Computed values

1. UDyCa2O6 in R3: r2SCAN+U first-neighbor distance r(U–O) 2.16 Å, first-neighbor distance r(Dy–O) 2.23 Å, first-neighbor distance r(Ca–O) 2.32 Å
2. CrRhPt4 in Fddd: DFT (r2SCAN) Bader volume averaged over Cr sites 9.5 Å^3, Bader volume averaged over Rh sites 13.9 Å^3, Bader volume averaged over Pt sites 16.2 Å^3
3. Sn2RuTh6 in P-62m: DFT (r2SCAN) average volume per atom 29.1 A^3/atom
4. Sr2GeO4 in P2_1/m: hybrid DFT (HSE06) calculated band gap 5.38 eV
5. Al2Cu4ZrHf in P-6m2: DFT (r2SCAN) position of the reflectivity dip 690 nm, minimum reflectance of the dip 47 %
6. PtAg3F8 in C222: DFT (r2SCAN) plasma energy 0.79 eV, √⟨v_F²⟩ 0.85 ×10⁵ m/s, ρ_0 × λ 85.0 ×10⁻¹⁶ Ω m², lowest Drude plasma frequency 0.21 eV, ω_p,max 1.06 eV, ρ_0λ along the best axis 45.8 ×10⁻¹⁶ Ω m²
7. TiMn7Ca6Sr2O24 in P1: r2SCAN+U first-neighbor distance r(Mn–O) 1.86 Å, first-neighbor distance r(Ti–O) 1.93 Å, first-neighbor distance r(Ca–O) 2.33 Å, first-neighbor distance r(Sr–O) 2.43 Å
8. RhCo2CaSi2 in Imma: DFT (r2SCAN) V_zz at the Ca nucleus 2.88 ×10²¹ V/m², (V_xx − V_yy)/V_zz at the Ca site 0.02, magnitude of C_Q(Ca) 2.84 MHz, highest nuclear quadrupole resonance frequency of calcium 0.609 MHz, V_zz at the Co nucleus -2.23 ×10²¹ V/m², (V_xx − V_yy)/V_zz at the Co site 0.99